DFT results

Within r2SCAN, the (010) face of Hf3BSe3 [P21/m, monoclinic] (7.1 Å thick) is found to have a nearest-neighbor distance averaged over all atoms of 2.388 Å, a slab thickness d between the centres of the outermost atoms of 6.596 Å and a shortest interatomic distance d_min of 2.216 Å.

Within r2SCAN, the (100) face of NiCu3 [I4/mmm, tetragonal] (5.3 Å thick) is found to have a nearest-neighbor distance averaged over all atoms of 2.459 Å, a slab thickness d between the centres of the outermost atoms of 3.622 Å and a shortest interatomic distance d_min of 2.438 Å.

The (10-11) face of CdO [P63/mmc, hexagonal] (8.2 Å thick) was studied in HSE06, where its nearest-neighbor distance averaged over all atoms equals 2.164 Å, its slab thickness d between the centres of the outermost atoms equals 7.221 Å and its shortest interatomic distance d_min equals 2.097 Å.

Within r2SCAN, the (010) face of Hf3Se [Cmcm, orthorhombic] (10.2 Å thick) is found to have a nearest-neighbor distance averaged over all atoms of 2.766 Å, a slab thickness d between the centres of the outermost atoms of 8.659 Å and a shortest interatomic distance d_min of 2.697 Å.

Within r2SCAN, the (100) face of CaRh2Si2 [I4/mmm, tetragonal] (6.1 Å thick) is found to have a nearest-neighbor distance averaged over all atoms of 2.504 Å, a slab thickness d between the centres of the outermost atoms of 4.176 Å and a shortest interatomic distance d_min of 2.337 Å.

Within PBEsol, the (100) face of PuTe2 [P4/nmm, tetragonal] (10.9 Å thick) is found to have a nearest-neighbor distance averaged over all atoms of 3.080 Å, a slab thickness d between the centres of the outermost atoms of 9.557 Å and a shortest interatomic distance d_min of 3.049 Å.

The (010) face of YO2 [C2/m, monoclinic] (3.7 Å thick) was studied in HSE06, where its nearest-neighbor distance averaged over all atoms equals 1.885 Å, its slab thickness d between the centres of the outermost atoms equals 1.989 Å and its shortest interatomic distance d_min equals 1.454 Å.

Within r2SCAN, the (10-10) face of Zr3Ir2RhAl3 [P-62m, hexagonal] (6.1 Å thick) is found to have a nearest-neighbor distance averaged over all atoms of 2.576 Å, a slab thickness d between the centres of the outermost atoms of 4.617 Å and a shortest interatomic distance d_min of 2.475 Å.

Within HSE06+D3, a two-dimensional crystal of InGaS2 [Cm, monoclinic] (3 layers thick) is found to have a nearest-neighbor distance averaged over all atoms of 2.390 Å, a thickness between the outermost atoms of 12.87 Å and a mean layer spacing of 4.954 Å.

Within r2SCAN, the (110) surface of CoNiAs [F-43m] (3.8 Å film) is found to have a nearest-neighbor distance averaged over all atoms of 2.311 Å, a slab thickness d between the centres of the outermost atoms of 2.149 Å and a shortest interatomic distance d_min of 2.306 Å.

The (100) face of BaGa2Ge2 [I4/mmm, tetragonal] (13.4 Å thick) was studied in r2SCAN, where its nearest-neighbor distance averaged over all atoms equals 2.729 Å, its slab thickness d between the centres of the outermost atoms equals 11.33 Å and its shortest interatomic distance d_min equals 2.501 Å.

A thin film exposing the (100) face of ScPd7Ge2 (ca. 8 Å thick, in the ordered crystal's own setting, outermost Pd sites occupied by Ni) was studied in PBEsol, where its nearest-neighbor distance averaged over all atoms equals 2.434 Å and its thickness between the outermost atoms equals 6.770 Å.

Within r2SCAN, the (100) face of CaMgGa2Al [I-4m2, tetragonal] (6.4 Å thick) is found to have a nearest-neighbor distance averaged over all atoms of 2.678 Å, a slab thickness d between the centres of the outermost atoms of 4.490 Å and a shortest interatomic distance d_min of 2.471 Å.

Within r2SCAN, the (010) face of B3PAsSb [Cm, monoclinic] (6.8 Å thick) is found to have a nearest-neighbor distance averaged over all atoms of 1.994 Å, a slab thickness d between the centres of the outermost atoms of 5.710 Å and a shortest interatomic distance d_min of 1.902 Å.

Within r2SCAN, the (10-10) face of GaAl2N3 [P31m, trigonal] (9.4 Å thick) is found to have a nearest-neighbor distance averaged over all atoms of 1.853 Å, a slab thickness d between the centres of the outermost atoms of 7.807 Å and a shortest interatomic distance d_min of 1.786 Å.

The (100) surface of HfCuSi2 [P4/nmm] (5.5 Å film) was studied in r2SCAN, where its nearest-neighbor distance averaged over all atoms equals 2.470 Å, its slab thickness d between the centres of the outermost atoms equals 3.690 Å and its shortest interatomic distance d_min equals 2.307 Å.

The (11-20) face of YAlCO [P63mc, hexagonal] (8.6 Å thick) was studied in HSE06, where its nearest-neighbor distance averaged over all atoms equals 1.945 Å, its slab thickness d between the centres of the outermost atoms equals 6.886 Å and its shortest interatomic distance d_min equals 1.725 Å.

A thin film exposing the (010) face of Ca2AlSi (ca. 11 Å thick, in the ordered crystal's own setting, outermost Ca sites occupied by Li) was studied in PBEsol, where its nearest-neighbor distance averaged over all atoms equals 2.732 Å, its thickness between the outermost atoms equals 8.816 Å and its substituent–host nearest-neighbor distance in the film equals 2.730 Å.

Within HSE06+D3, a two-dimensional crystal of HfSn2Se6 [R-3, rhombohedral] (thickness 1 layer) is found to have a nearest-neighbor distance averaged over all atoms of 2.694 Å, a thickness between the outermost atoms of 3.129 Å and a cell parameter a of 6.590 Å.

Within r2SCAN, the (100) face of La2Ru2Al [Immm, orthorhombic] (8.0 Å thick) is found to have a nearest-neighbor distance averaged over all atoms of 2.586 Å, a slab thickness d between the centres of the outermost atoms of 6.288 Å and a shortest interatomic distance d_min of 2.399 Å.

Within r2SCAN, the (100) surface of PbSn2Te3 [Immm] (11.2 Å film) is found to have a nearest-neighbor distance averaged over all atoms of 3.092 Å, a slab thickness d between the centres of the outermost atoms of 9.050 Å and a shortest interatomic distance d_min of 3.034 Å.

Within PBEsol, the (110) face of Fe5Pt2PdNi2 [Pmmm, orthorhombic] (4.3 Å thick) is found to have a nearest-neighbor distance averaged over all atoms of 2.450 Å, a slab thickness d between the centres of the outermost atoms of 2.300 Å and a shortest interatomic distance d_min of 2.378 Å.

Within r2SCAN, the (111) surface of Rh3Ga [Pm-3m] (8.8 Å film) is found to have a nearest-neighbor distance averaged over all atoms of 2.656 Å, a slab thickness d between the centres of the outermost atoms of 6.592 Å and a shortest interatomic distance d_min of 2.648 Å.

The (11-20) face of Ru2CoNi3 [P3m1, trigonal] (3.9 Å thick) was studied in PBEsol, where its nearest-neighbor distance averaged over all atoms equals 2.331 Å, its slab thickness d between the centres of the outermost atoms equals 2.487 Å and its shortest interatomic distance d_min equals 2.209 Å.